Computed values

Hg(NH2)Cl in Pmma, at 300 K by r²SCAN+rVV10 → frequency below which heat is carried in 100 nm grains (50%) 58 cm-1
Bi2Te3 in C2/m, holes by r²SCAN with spin–orbit coupling (remark: The undoped crystal's own electrons and holes change the coefficient by 10 μV/K or more up to 10¹⁹ per cm³ at 300 K, up to 10²⁰ at 600 K and up to 10²⁰ at 900 K, and the second set's often at heavier doping and lower temperature too. Those values, of which some even have their sign reversed, hang on the gap, and on giving electrons and holes the same relaxation time. r2SCAN usually makes a gap too narrow. HSE06 gives these bands a gap of 0.13 eV) → Seebeck coefficient at 900 K (doping 1e+19 per cm³) -9 μV/K
strontium lanthanum titanium oxide (Sr2La3Ti2O10) in Pm by r²SCAN+U → electrons per atom (filled shells, La 5d) 1.2, band centre from the valence band top (filled shells, La 5d) -5.15 eV, electrons per atom (filled shells, La 4f) 0.2, band centre from the valence band top (filled shells, La 4f) -4.22 eV, electrons per atom (filled shells, Ti 3d) 2.0, band centre from the valence band top (filled shells, Ti 3d) -4.82 eV
ordered Mg0.5Cd0.5Te in P-4m2, Mn substitutional on Mg, optimal growth conditions for forming the defect by r²SCAN+rVV10 with HSE06 band edges (remark: further charges may be stable) → formation energy with Fermi level in mid gap 0.09 eV
Cu3POSe3 in Cm by DFT (r2SCAN) → rms displacement along one axis at 298 K (Cu) 0.150 Å, rms displacement along one axis at 298 K (P) 0.091 Å, rms displacement along one axis at 298 K (O) 0.112 Å, rms displacement along one axis at 298 K (Se) 0.108 Å
Au (111) in contact with CuAl2-type Mo2B (101) by r²SCAN+rVV10 → work of adhesion (at most twice the metal's surface energy) 2.03 J/m²
W3MoSe4S4 in P-6m2, electrons by r²SCAN with spin–orbit coupling (remark: The undoped crystal's own electrons and holes change the coefficient by 10 μV/K or more up to 10¹⁹ per cm³ at 900 K, and the second set's often at heavier doping and lower temperature too. Those values hang on the gap, and on giving electrons and holes the same relaxation time. r2SCAN usually makes a gap too narrow. HSE06 gives these bands a gap of 0.95 eV) → highest power factor over relaxation time (300 K) 8.6 ×10¹⁰ W/(m K² s), highest power factor over relaxation time (600 K) 23 ×10¹⁰ W/(m K² s), highest power factor over relaxation time (900 K) 42 ×10¹⁰ W/(m K² s)
nickel iridium antimonide (Ni2IrSb) in P4/mmm by DFT (r2SCAN) → field gradient Vzz (Ir) -23.0 ×10²¹ V/m², field gradient's asymmetry (Ir) 0.00